PBEsol on HSE06 geometries predicts that interstitial Ta in sapphire (aluminum oxide) (charge -1, spin 1, about C1 symmetry, nucleus: O with 3 Al at 1.86 to 1.94 Å and 1 Ta at 2.14 Å, 2.14 Å from the atom with the most spin) (remark: this charge is never the stable one; the ground state is unsure) has an a_iso(¹⁷O) of 0.01 MHz, an axial component of the ¹⁷O hyperfine tensor, (A∥ − A_iso)/2 of 2.98 MHz, an electric quadrupole interaction constant eQV_zz/h of O-17 of -1.34 MHz and a site spin magnetisation (Voronoi-cell integration) of 0.098 electrons. DD-PBE0 on HSE06 geometries gives a defect pair of interstitial H and W replacing Hf in monoclinic hafnia (charge -1, spin 1, about C1 symmetry, nucleus: O with 2 Hf at 2.04 to 2.06 Å and 1 W at 2.18 Å, 2.18 Å from the atom with the most spin) an a_iso(¹⁷O) of -3.20 MHz, an axial component of the ¹⁷O hyperfine tensor, (A∥ − A_iso)/2 of -1.38 MHz and a site spin magnetisation (Voronoi-cell integration) of 0.032 electrons. PBEsol on HSE06 geometries predicts that a defect pair of S replacing O and Li replacing Ga in beta-gallium(III) oxide (charge +1, spin 1/2, on the Ga site with 4 O at a mean 1.84 Å and the O site with 3 Ga at a mean 1.91 Å, about C1 symmetry, nucleus: O with 1 Li at 1.79 Å and 2 Ga at 1.79 to 1.84 Å, 2.78 Å from the atom with the most spin) (remark: this charge is never the stable one) has an a_iso(¹⁷O) of -8.25 MHz, an axial component of the ¹⁷O hyperfine tensor, (A∥ − A_iso)/2 of -8.56 MHz, an electric quadrupole interaction constant eQV_zz/h of O-17 of -5.43 MHz and a site spin magnetisation (Voronoi-cell integration) of 0.055 electrons. r²SCAN on HSE06 geometries gives As on Si's site next to Ga on Si's site in alpha-quartz SiO2 (P3221) (charge -1, spin 1/2, about C1 symmetry, nucleus: O with 1 Si at 1.62 Å and 1 As at 1.84 Å, 1.84 Å from the atom with the most spin) (remark: this charge is never the stable one; in a test radical the isotropic part was over 25% off the all-electron value) an a_iso(¹⁷O) of -131 MHz and an axial component of the ¹⁷O hyperfine tensor, (A∥ − A_iso)/2 of -40.9 MHz. DFT-HSE06 predicts that a defect pair of N replacing O and F replacing O in monoclinic zirconium dioxide (charge -1, spin 1/2, on the O site with 4 Zr at a mean 2.21 Å and the O site with 3 Zr at a mean 2.09 Å, about C1 symmetry, nucleus: O with 4 Zr at 2.14 to 2.30 Å, 2.14 Å from the atom with the most spin) has an a_iso(¹⁷O) of 0.44 MHz, an axial component of the ¹⁷O hyperfine tensor, (A∥ − A_iso)/2 of -6.43 MHz, an electric quadrupole interaction constant eQV_zz/h of O-17 of 0.31 MHz, an electric field gradient asymmetry parameter of 0.66, a site spin magnetisation (Voronoi-cell integration) of 0.076 electrons and a PAW-sphere p spin population of the atom of 0.016 electrons. DFT-HSE06 gives a defect pair of Ta replacing Hf and C replacing O in HZO (Pc) (polar orthorhombic phase, Hf and Zr in alternate (001) planes, charge 0, spin 1/2, on the O site with 2 Hf and 1 Zr at a mean 2.11 Å, about C1 symmetry, nucleus: O with 2 Zr at 2.03 to 2.15 Å and 1 Hf at 2.12 Å, 2.91 Å from the atom with the most spin) (remark: this charge is never the stable one) an a_iso(¹⁷O) of -9.23 MHz, an axial component of the ¹⁷O hyperfine tensor, (A∥ − A_iso)/2 of -3.19 MHz, an electric quadrupole interaction constant eQV_zz/h of O-17 of 1.60 MHz, an electric field gradient asymmetry parameter of 0.83, a site spin magnetisation (Voronoi-cell integration) of 0.020 electrons and a s contribution to the site's PAW-sphere spin magnetisation of 0.001 electrons. DD-PBE0 on HSE06 geometries predicts that La on Hf's site next to interstitial H in HfSiO4 (I41/amd) (charge -1, spin 1/2, about C1 symmetry, nucleus: O with 1 Si at 1.64 Å and 2 Hf at 2.12 to 2.20 Å, 2.14 Å from the atom with the most spin) (remark: this charge is never the stable one) has an a_iso(¹⁷O) of -26.5 MHz, an axial component of the ¹⁷O hyperfine tensor, (A∥ − A_iso)/2 of -8.18 MHz, an electric quadrupole interaction constant eQV_zz/h of O-17 of 2.83 MHz and a site spin magnetisation (Voronoi-cell integration) of 0.044 electrons. DD-PBE0 on HSE06 geometries predicts that a defect pair of Ti replacing Mg and Al replacing Mg in rock salt magnesium oxide (charge +1, spin 1, about C2v symmetry, nucleus: O with 6 Mg at 2.10 Å, 4.71 Å from the atom with the most spin, mean of 2 alike) has an a_iso(¹⁷O) of -0.35 MHz, an axial component of the ¹⁷O hyperfine tensor, (A∥ − A_iso)/2 of -0.12 MHz, an electric quadrupole interaction constant eQV_zz/h of O-17 of 0.14 MHz and a site spin magnetisation (Voronoi-cell integration) of 0.001 electrons. PBEsol on HSE06 geometries predicts that a defect pair of Ge replacing Y and Ge replacing Y in cubic yttria (Ia3̄) (charge -1, spin 1/2, on the Y site with 6 O at a mean 2.28 Å and the Y site with 6 O at a mean 2.28 Å, about C1 symmetry, nucleus: O with 1 Ge at 1.87 Å and 3 Y at 2.36 to 2.45 Å, 1.87 Å from the atom with the most spin) (remark: this charge is never the stable one) has an a_iso(¹⁷O) of -69.5 MHz, an axial component of the ¹⁷O hyperfine tensor, (A∥ − A_iso)/2 of -16.3 MHz, an electric quadrupole interaction constant eQV_zz/h of O-17 of -4.19 MHz and a site spin magnetisation (Voronoi-cell integration) of 0.108 electrons. r²SCAN on HSE06 geometries gives Cr replacing Ti in anatase titanium dioxide (charge +2, spin 1, about Cs symmetry, nucleus: O with 1 Cr at 1.87 Å and 2 Ti at 2.00 to 2.01 Å, 1.87 Å from the atom with the most spin, mean of 2 alike) (remark: a lower, rearranged state exists; the ground state is unsure; in a test radical the isotropic part was over 25% off the all-electron value) an a_iso(¹⁷O) of -8.13 MHz and an axial component of the ¹⁷O hyperfine tensor, (A∥ − A_iso)/2 of -5.72 MHz.